Computed values

Within r²SCAN+rVV10, the reaction Si-H + CH3OH → Si-OCH3 + H2 of one molecule with one Si-H bond in hydrogenated a-SiC containing 42 atom % H (Si40C44H60 supercell) (at one 1.48 Å bond picked as typical, with the attacked Si bonded to 1 H, 1 C and 2 Si, and the leaving H to 1 Si, before the molecule comes) (remark: the glass is a bond-switching model) is found to have a Bader charge on the attacked Si atom of 1.09 e and a Bader charge of the leaving hydrogen of -0.66 e. An ordered monolayer of the carboxylic acid C19H38O2 (R-COOH → RCOO* + H*, R = octadecyl, H* on a surface anion) on bare monoclinic ZrO2(001) substrate (2.48 molecules per nm², 2 per cell) was studied in r²SCAN+rVV10 on rev-vdW-DF2 geometries (remark: this kind of calculation missed its lab check; such changes were mostly too negative; the surface may rebuild to a lower form; includes a rearrangement of the surface), where its coating-induced vacuum level shift without band bending equals -1.27 eV. A Ru atom (in C8H10O2Ru; bonded to 6 C, and to 2 W of the surface) of the adsorbed product of the step Ru(dmbd)(CO)3 → Ru(dmbd)(CO)2* + CO* (dmbd = 2,3-dimethylbutadiene) on W(110) (clean surface) (coverage 0.88 per nm²) was studied in PBEsol ΔSCF on r²SCAN+rVV10 geometries (remark: its lab check passed, but had no case like this; its calibration, in a metal, may not carry over; the product may have lower forms; less sure for a transition metal in a compound), where its Ru 3d5/2 BE (vs. EF, one-point calibration to experiment) equals 280.23 eV. F on O's site next to Hf on La's site in hexagonal La2O3 (P-3m1) (in its lowest form at each charge) was studied in DD-r²SCAN (remark: the supercell may bias an open shell's anisotropy; not checked against measurements), where its change in formation energy per unit tensile biaxial strain in the (001) plane for charge state -1 with the Fermi level at the valence band maximum equals -84 meV/%, its lowest slope of formation energy vs. tensile strain among defect orientations, uniaxial stress along [100], charge -1, Fermi level at the valence band maximum equals -84 meV/% and its max. dE_f/dε over orientations (uniaxial stress ∥ [100], tensile ε > 0, q = -1, EF = E_VBM) equals 32 meV/%. Within r²SCAN+rVV10, a short-circuited VN(001)/wurtzite Al0.67Sc0.33N(0001)/VN(001) capacitor (8 cation planes thick, ordered alloy with zigzag chains of the rarer cation, rock-salt VN strained to fit the film, abrupt single-domain model, planes counted from the interface that the polarization points away from) (remark: not checked against measurements) is found to have a local cation–anion polar displacement normal to the interface at cation plane 7 of 0.46 Å and a local cation–anion polar displacement normal to the interface at cation plane 8 of 0.47 Å. the surface reaction CF2C(O)CC(CF)O* → CC(O)CC(CF2)O* + F* over η2-CuAl(001) (Al/Cu termination, b < c < a setting) was studied in RPBE//rev-vdW-DF2 (remark: no saddle, as the path falls straight to the products), where its E_max(proposed path) − E(adsorbed reactant) equals 0.37 eV. Within rev-vdW-DF2, the reaction Al(iPr-amd)I* → Al(iPr-amd)* + I* on Al-terminated Ni2Al3(10-11) (iPr-amd: N,N'-diisopropylacetamidinate) (remark: this method missed its lab check) is found to have an activation energy (Ea) relative to the adsorbed reactant state of 0.49 eV. Within HSE06 on r²SCAN+rVV10 geometries, Y-doped antipolar orthorhombic Pbca HfO2 with 6.25% Y on the cation sites and 1.56% charge-compensating O vacancies on the O sites (clamped to the polar phase's (001) plane at -2% biaxial strain, in its own lowest orientation, one quasi-random Hf30Y2O63 cell) (remark: not checked against measurements) is found to have a ΔE relative to the polar Pca2_1 film of -46.3 meV per formula unit. Within r2SCAN meta-GGA, Zn on Ti's site in Ti2AlN (P63/mmc) is found to have a net Bader charge of zinc of -0.12 e, a Zn magnetic moment of 0 μB, a relaxation volume ΔV_rel of 1.0 Å3, a shortest Zn-N interatomic distance of 2.35 Å, a shortest Zn-Al interatomic distance of 2.61 Å and a shortest Zn-Ti interatomic distance of 2.97 Å. Within RPBE, a single Y adatom on Al(100) (remark: the same calculation in r2SCAN+rVV10 missed its lab check on metal adatoms) is found to have an atomic adsorption energy with respect to the isolated atom (negative means binding) of -3.594 eV. Within r²SCAN+rVV10, Pt(MeCp)Me3 adsorbed on GaN(0001), with NH2 on three in four of the top Ga atoms and NH3 on the rest (coverage 0.95 per nm², intact) (remark: the slab has an unscreened polarization field) is found to have a shortest nonbonded distance from H of the adsorbed species to N of the substrate surface of 2.58 Å and a largest change in platinum-carbon bond length on adsorption of -0.016 Å. Within a collision-limit estimate on ωB97M-V//PBE0-D3(BJ), the gas-phase reaction InH3(py) → InH3 + pyridine (py: pyridine) (remark: not checked against measurements) is found to have a maximum possible log10 k∞ at 200 °C, k∞ in s⁻¹ of 7.9, a maximum possible log10 k∞ at 300 °C, k∞ in s⁻¹ of 9.4 and a maximum possible log10 k∞ at 400 °C, k∞ in s⁻¹ of 10.5. Within rev-vdW-DF2, the band of the Ge-H stretch of GeH bonded to Ge and two Si (one mode per cell) at the reacting site after the step PH3(g) → PH2* + H* (at two bonded surface atoms (bare Ge and bare Ge)) on otherwise H-terminated Si(110) (1.3 nm² cell) (remark: not checked against measurements; the product may have lower forms) is found to have a per-cell infrared absorption intensity for light polarized normal to the surface of 11 km/mol. Within r²SCAN+rVV10, a single Rh adatom at an A step (with a square microfacet) of Au(111) (remark: this method missed its lab check on metal adatoms; the adatom is metastable, as it's lower once it enters or rearranges the surface) is found to have an adsorption energy at the step foot, relative to the free atom (negative = bound) of -4.179 eV. A Ti–H defect pair (Ti_Al–H_i) in wurtzite aluminum nitride (charge -2, spin 1, about Cs symmetry, nucleus: Al with 4 N at 1.85 to 1.90 Å, 3.13 Å from the atom with the most spin) was studied in HSE06 hybrid DFT, where its e²qQ/h of ²⁷Al equals -3.46 MHz, its ηQ equals 0.04, its Voronoi spin population of the atom equals 0.007 electrons, its s-projected spin magnetization within the atom's PAW sphere equals 0.002 electrons, its integrated p spin density inside the atomic PAW sphere equals 0.001 electrons and its d-orbital spin population in the atom's PAW sphere equals 0.002 electrons. Within HSE06 hybrid DFT, a near-interface Si vacancy in HfO2/Si(001) (0.3 Å into the Si from interface 2, the lower (001) face of Si against HfO2, at a site bonded to 2 O + 2 Si) (remark: one site in one model; this method missed its lab check) is found to have a Fermi contact coupling of 29Si at the atom carrying the most spin, charge state -3 of -481.4 MHz.